HSE06+D3 gives CO2-III in Cmce ((010) biaxial strain, ε = +1.5%) a computed smallest direct gap of 8.753 eV, an energy relative to the unstrained cell of -0.075 meV/atom and a mean in-plane stress, positive in tension of 0.209 GPa. r2SCAN meta-GGA gives Ti3Co2Ni in C2/c (-2.25% uniaxial strain along [001], other dimensions held) a density of states within about 0.4 eV of the Fermi level of 0.597 states/eV per atom, an energy relative to the unstrained cell of 7.390 meV/atom and a uniaxial stress, positive in tension of -7.320 GPa.